Simulation summary

Crystal & Symmetry & System & Method & Result \\
\hline
GeSi5N8 & Pm, monoclinic & -3.6% biaxial strain in the (100) plane & PBEsol & d_max from Ge to its first coordination shell 1.826 angstrom; lattice strain perpendicular to the (100) planes 2.753 % \\
GeSi2O6 & C222, orthorhombic & at 9 GPa & PBEsol & d_max from Ge to its first coordination shell 1.713 angstrom; (V − V_0)/V_0 -7.250 % \\
Pd2Ni2GeSi3 & Pm, monoclinic & +1.5% biaxial strain in the (001) plane & PBEsol & d_max from Ge to its first coordination shell 2.525 angstrom; lattice strain perpendicular to the (001) planes -1.659 % \\
Ge3Si3N8 & Pm, monoclinic & +0.75% biaxial strain in the (100) plane & PBEsol & d_max from Ge to its first coordination shell 1.875 angstrom; lattice strain perpendicular to the (100) planes -0.595 % \\
GeSiO4 & P21, monoclinic & -0.75% biaxial strain in the (001) plane & PBE & d_max from Ge to its first coordination shell 1.768 angstrom; lattice strain perpendicular to the (001) planes 0.139 % \\
SnGeC2 & Cm, monoclinic & +1% biaxial strain in the (001) plane & r2SCAN & d_max from Ge to its first coordination shell 2.027 angstrom; lattice strain perpendicular to the (001) planes -0.268 % \\